Simulation summary

| formula | space group | system | functional | remark | result | experiment |
|---|---|---|---|---|---|---|
| CaZrP2 | R3m | (11-20) face, 7.6 Å thick film | DFT-PBEsol | - | IP 3.79 eV | - |
| InAu3Sn | Pmmn | (100) face, 11.1 Å thick film | DFT-PBEsol | doubtful | average DOS within approximately ±0.2 eV of the Fermi level 0.420 states/eV per atom | - |
| SrFeGa4 | Pmma | Si substituting for Ga (4-fold site), 1 in 16 | r²SCAN+rVV10 | - | average DOS within approximately ±0.4 eV of the Fermi level 0.393 states/eV per atom; spin polarization around the Fermi energy -33.95 %; highest spin magnetic moment among all atomic sites 2.002 μ_B | - |
| Ti2CF2 | P-3m1 | neutral C vacancy, 35-atom cell, from the pure elements | DFT-r2SCAN | doubtful: it includes the strain energy of another functional's geometry | energy of formation 3.39 eV | - |
| lithium hexafluorogermanate (Li2GeF6) | P42/mnm | (101) face, 8.1 Å thick film | PET-MAD-S 1.6 (machine-learned potential) | - | E_surf 0.37 J/m^2 | - |
| Mg3Zn4S2Se5 | R3m | point defect V_Mg^0 (next to 1 S and 3 Se), 42 atoms per supercell | SOGGA11 | doubtful: the moment doesn't fit the electron count, so bands are partly filled on this k-mesh | total spin magnetic moment of the cell 0.846 μ_B; highest spin magnetic moment among all atomic sites 0.101 μ_B | - |
| InHBr | C2/m | - | DFT-r2SCAN | - | V/N 32.8 Å³ per atom | - |
| Y2HfN3 | I4/mmm | neutral Hf-on-Y antisite, 30-atom cell | MS-PBEl | - | average DOS within approximately ±0.4 eV of the Fermi level 0.194 states/eV per atom | - |
| Pd4BiAs3 | Imm2 | (010) face, 18.0 Å thick film | DFT-r2SCAN | - | work function 5.05 eV | - |
| Nb4N5 | I4/m | O substituting for N (5-fold site), 1 in 20 | MS-B86bl | - | average DOS within approximately ±0.4 eV of the Fermi level 0.246 states/eV per atom | - |
| Ni3AuSn6 | R-3m | (11-20) face, 8.5 Å thick film | r²SCAN+rVV10 | - | average DOS within approximately ±0.2 eV of the Fermi level 0.418 states/eV per atom | - |
| Mn4FePtNi4 | - | film with its surfaces parallel to the (110) planes, about 9 Å thick, orientation given in the ordered crystal's axes, with palladium in place of the outermost manganese | DFT-HSE06 | - | computed bandgap energy 0.00 eV | - |
| Ti2TaNi2Al5 | P4/mbm | - | EAM (force field) | doubtful: it relaxed to a cell whose proportions differ from the given one's by over 8% | C44 28.81 GPa; VRH Poisson's ratio 0.378; polycrystalline longitudinal elastic wave velocity vl 4.685 km/s; S-wave velocity of the polycrystalline material 2.075 km/s; Debye temperature (elastic) 276.0 K | - |
| AgZn2InS4 | I-42m | point defect As_S, 1 in every 16 substituted | DFT-HSE06 | doubtful: a missing or small moment may come from starting with too little spin, or none | computed widest band gap in the vicinity of the Fermi level 1.263 eV; computed E_LUMO − E_HOMO 0.000 eV | undoped Ag0.5In0.5ZnS2 (alloy): optical gap = 1.95 eV (solid solution of ZnS and AgInS2) |
| In3Ga3PAs5 | Cm | - | DFT-HSE06 | - | computed widest band gap in the vicinity of the Fermi level 0.775 eV; computed E_LUMO − E_HOMO 0.775 eV | - |
| Na10CuAgAs4 | P2/m | - | DFT-r2SCAN | - | ρ 3.179 g cm⁻³; avg. NN distance rNN 2.786 angstrom; unit-cell edge length a 8.684 angstrom; unit-cell edge length b 5.010 angstrom; unit cell dimension c 8.897 angstrom; conventional unit cell angle β 108.9 degrees | - |